{"formula": "dissociation of an isolated NbOBr molecule into NbO and Br⁻ upon capture of a free electron", "xc": "B2GP-PLYP-D3(BJ)//ωB97X-D3(BJ)", "remark": "not checked against measurements", "thermodynamic threshold energy at 0 K [eV]": 0.69}
{"formula": "clean Co(0001) surface", "case": "reaction CoCp2 → C10H9Co* + H* (by C-H scission; CoCp2 = bis(cyclopentadienyl)cobalt) at a full inhibitor layer of (dimethylamino)trimethylsilane (bound by SiMe3(NMe2) → SiC5H14N* + ½ H2; 2.0 per nm²), at a gas pressure of 10 Pa, in a 1.47 nm² simulation cell", "xc": "transition-state theory on rev-vdW-DF2//r2SCAN+rVV10", "remark": "not checked against measurements; its electronic state is in doubt; the inhibitors move aside, over an unknown barrier; with estimated vibrations", "Arrhenius parameter Ea for the rate constant from the adsorbed state at 250 °C [eV]": 0.27, "log k (base 10, k in s⁻¹) for the surface reaction from the adsorbed state at 250 °C": 8.6, "log10 of the reverse rate constant in s⁻¹ at 250 °C": 6.3}
{"formula": "COS adsorbed on bare Cu(111)", "case": "coverage 1.14 per nm², intact", "xc": "r2SCAN+rVV10", "remark": "at best metastable, as a reacted form is lower in r2SCAN+rVV10", "min. d(S–Cu), adsorbate S to surface Cu [Å]": 2.48, "largest Δd(S-C) on adsorption [Å]": 0.017, "largest Δd(C-O) on adsorption [Å]": -0.003}
{"formula": "gas-phase dissociative ionization e⁻ + MoOCl(NMe2) → MoO(NMe2) + Cl⁺ + 2 e⁻", "xc": "ωB97M-V//ωB97X-D3(BJ)", "remark": "not checked against measurements; a ground state's spin is unsure", "thermodynamic threshold energy at 0 K [eV]": 17.47}
{"formula": "a single Rh adatom at an A step (with a square microfacet) of Ir(111)", "xc": "transition-state theory on PBEsol with r2SCAN+rVV10's prefactor", "remark": "the same calculation in r2SCAN+rVV10 missed its lab check on barriers", "downhill hop rate across the step edge, per path, 25 °C [s⁻¹]": 89, "downhill hop rate across the step edge, per path, 100 °C [s⁻¹]": 11000, "downhill hop rate across the step edge, per path, 250 °C [s⁻¹]": 2.7e+06, "downhill hop rate across the step edge, per path, 400 °C [s⁻¹]": 5.7e+07}
{"formula": "lutetium and niobium co-doped tetragonal-phase ZrO2 (P42/nmc), at 6.25% and 6.25% of cation sites, respectively", "case": "no applied stress, one SQS realization with cell contents Zr28Lu2Nb2O64", "xc": "HSE06 on r2SCAN+rVV10 geometries", "remark": "the same calculation in r2SCAN+rVV10 missed its lab check", "energy relative to the polar orthorhombic Pca2_1 phase [meV per formula unit]": 19.7}
{"formula": "SiF4 on clean monoclinic HfO2(-111)", "case": "molecularly adsorbed at 0.76 per nm²", "xc": "r2SCAN+rVV10", "remark": "at best metastable, as a reacted form is lower in r2SCAN+rVV10", "net QTAIM charge of the adsorbate [e]": -0.04, "vacuum-level change caused by the adsorbate [eV]": 0.61}
{"formula": "amorphous InGaZnO4 (cooled at 3 K/ps)", "case": "O atom (neighbours Zn at 1.99 Å (which has 4 O), Zn at 2.04 Å (4 O), Zn at 2.08 Å (5 O), In at 2.20 Å (6 O); 2.51 Å from the defect) at interstitial H (charge -1; as H on metal; nearest metals Zn at 1.6 Å, Zn at 1.9 Å, In at 2.5 Å, Zn at 2.7 Å and In at 2.8 Å)", "xc": "LAK on r2SCAN geometries", "remark": "such values missed their lab check; a learned potential made the glass; usually not the lowest form at this charge; includes a lasting rearrangement of the glass", "¹⁷O NMR quadrupolar coupling parameter C_Q [MHz]": 2.37, "ηQ": 0.76}
{"formula": "an isolated pair of neutral Co and Hg atoms", "case": "lowest electronic state found, head-on collision, by centre-of-mass energy", "xc": "scalar-relativistic Hartree-Fock", "remark": "not checked against measurements", "minimum interatomic separation R_min in a collision at 3000 eV [Å]": 0.4814}
{"formula": "gaseous RuEt(CO)2", "case": "name: dicarbonyl(ethyl)ruthenium", "xc": "ωB97M-V without VV10//ωB97X-D3(BJ)", "remark": "not checked against measurements", "static electronic polarizability (αxx + αyy + αzz)/3 [Å³]": 13.9}
{"formula": "amorphous Ga-Zn oxide (Ga:Zn = 1:1)", "case": "17 O atoms (those within 4 Å of the defect) at an O vacancy holding one H (charge -1; as H on metal; the missing O was bonded to 2 Ga and 2 Zn; nearest metals Ga at 1.3 Å, Zn at 1.8 Å, Zn at 2.1 Å, Zn at 3.2 Å and Zn at 3.4 Å)", "xc": "r²SCAN", "remark": "not checked against measurements; a learned potential made the glass; metals trap two of the electrons, and in HSE06 such forms are almost never as stable as charge +1; without the cell's charged background, about 0.2 eV higher per unit of positive charge", "mean initial-state O 1s core-level shift (CLS) in binding energy vs. the same atoms without the defect [eV]": -0.13}
{"formula": "a-Ta2O5 slab with 4.7 surface OH per nm²", "case": "reaction O-H* + HfCl4 → O-HfCl3* + HCl at a full inhibitor layer of trimethoxy(propyl)silane (bound by Si(nPr)(OMe)3 + H* → SiC5H13O2* + CH4O; 1.6 per nm²), less one molecule per cell,, simulation cell cross-section 1.27 nm²", "xc": "optB88-vdW//r2SCAN+rVV10", "remark": "not checked against measurements; one patch of a glass that a learned potential made; the slab has a lower form", "transition-state energy relative to the separated reactants [eV]": -1.19, "ΔE‡ (from the adsorbed state) [eV]": 0.55, "ΔETS, inhibited minus uninhibited surface, each at its best site [eV]": 0.14, "overall energy change of reaction from isolated reactants to isolated products [eV]": -1.56}
{"formula": "As(OEt)3 adsorbed on α-cristobalite SiO2(101) with 4.9 single silanols per nm²", "case": "molecularly adsorbed at 0.61 per nm²", "xc": "r2SCAN+rVV10", "shortest O-H···O hydrogen bond length, from surface H to acceptor O [Å]": 1.76, "largest Δd(As-O) on adsorption [Å]": 0.046, "largest Δd(C-O) on adsorption [Å]": 0.028}
{"formula": "adsorbed HN(CH3)2 on Si-terminated NbSi2(10-12)", "xc": "r2SCAN+rVV10//rev-vdW-DF2", "remark": "the same calculation in rev-vdW-DF2 missed its lab check", "energy of adsorption (negative = exothermic) [eV]": -1.27, "formation energy taking CH4(g), NH3(g) and H2(g) as reference states [eV]": 0.85}
{"formula": "amorphous Si3N4 surface with 4.3 NH2 nm⁻² and 4.3 NH nm⁻²", "case": "reaction [C5H7O2]* + RuCp2 → C5H5* + [C5H7O2]Ru(C5H5) (RuCp2 = bis(cyclopentadienyl)ruthenium) at a full inhibitor layer of acetylacetone (enol) (bound by Hacac + NH2* → C5H7O2* + NH3; 3.4 per nm²), less one molecule per cell,, at a gas pressure of 10 Pa, in a 1.16 nm² simulation cell", "xc": "transition-state theory on rev-vdW-DF2//r2SCAN+rVV10", "remark": "not checked against measurements; from a constrained structure, not a true saddle; its edge-sharing tetrahedra may be unusually reactive; one patch of a glass that a learned potential made; the slab has a lower form; with estimated vibrations", "log k (base 10, k in s⁻¹) for the surface reaction from the adsorbed state at 250 °C": -41.6}
{"formula": "a-InZnO (In:Zn = 1:1)", "case": "O atom (neighbours Zn at 1.94 Å (which has 4 O), In at 2.08 Å (6 O), In at 2.17 Å (6 O), In at 2.18 Å (5 O); 2.93 Å from the defect) at an O vacancy holding two H (charge 0; as two H on metals; the missing O was bonded to 4 In; nearest metals In at 2.1 Å, In at 2.1 Å, In at 2.3 Å, In at 2.5 Å and In at 3.5 Å)", "xc": "LAK on r2SCAN geometries", "remark": "such values missed their lab check; a learned potential made the glass; includes a lasting rearrangement of the glass; the sign means little, as η is near 1", "¹⁷O NMR quadrupolar coupling parameter C_Q [MHz]": 1.80, "ηQ": 0.96}
{"formula": "gaseous PtCl4", "xc": "PBE0-D3(BJ)", "dipole moment [D]": 0.00, "orbital energy of the HOMO [eV]": -8.70, "computed ΔE_HOMO-LUMO [eV]": 2.26, "zero-point energy (ZPE) [kJ/mol]": 13.6, "absolute entropy at 298 K (standard state) [J/(mol K)]": 372, "harmonic frequency of the strongest IR band [cm⁻¹]": 403}
{"formula": "SiH3 adsorbed on the hydrogen-terminated Si0.5Ge0.5(100) surface with a (2×1) dimer reconstruction and a single H on each dimer atom", "case": "molecularly adsorbed at 0.82 per nm²", "xc": "RPBE-D3//r2SCAN+rVV10", "remark": "not checked against measurements; one random arrangement of the alloy; at best metastable, as a reacted form is lower in r2SCAN+rVV10; a bond of the surface opens", "adsorption energy, defined as E(adsorbate/surface) − E(surface) − E(free adsorbate) [eV]": -0.96}
{"formula": "the reaction Ta(NH)Br2* → TaNBr2* + H* on N-terminated ε-TaN(10-11)", "xc": "rev-vdW-DF2", "remark": "this method missed its lab check", "activation energy from the adsorbed reactant [eV]": 1.01}
{"formula": "CoAl", "sg": "Pm-3m", "case": "neutral Al vacancy, removed Al referred to the pure element", "xc": "r2SCAN+rVV10 on rescaled r2SCAN geometries", "remark": "not checked against measurements; run without spin, though r2SCAN would give the crystal moments", "E_f [eV]": 3.32}
{"formula": "the gas-phase dissociation CFBr2I → CBr2I + F", "xc": "CCSD(T)//ωB97X-D3(BJ)", "remark": "not checked against measurements", "bond strength (BDE, 0 K) [eV]": 4.33}
{"formula": "gas-phase dissociation Mo(NtBu)2Cl → Mo(NtBu)2 + Cl", "xc": "PBE0-D3(BJ)//ωB97X-D3(BJ)", "remark": "not checked against measurements; a ground state's spin is unsure", "bond strength (BDE, 0 K) [eV]": 4.75}
{"formula": "tetragonal (P42/nmc) ZrO2 with Sc on 12.5% of the cation sites and Ta on 12.5% of the cation sites", "case": "stress-free, one quasi-random Zr24Sc4Ta4O64 cell", "xc": "r²SCAN", "remark": "the same calculation in r2SCAN+rVV10 missed its lab check; the tetragonal cell is distorted, and is tetragonal only on average", "εr^S (static, mean)": 51.3, "lowest principal low-frequency permittivity at constant strain, electronic plus ionic": 19.5, "intermediate principal value of the clamped static dielectric tensor": 49.3, "greatest principal value of the static relative permittivity tensor at zero strain change": 85.1}
{"formula": "regular Si-Si bond near the SiO2/Si(001) interface (model 3)", "case": "1.6 Å into the Si from interface 1, total charge +1, reaction: Si-H-Si → Si-Si + H on a nearby anion", "xc": "HSE06 + transition-state theory with a kT/h prefactor", "remark": "one path at one site in one model; the products have a lower arrangement; not checked against measurements", "log10 k_−1 (k_−1 in s⁻¹, reverse step, ZPE-corrected) at 125 °C": 3.6, "log10 k_−1 (k_−1 in s⁻¹, reverse step, ZPE-corrected) at 400 °C": 7.7}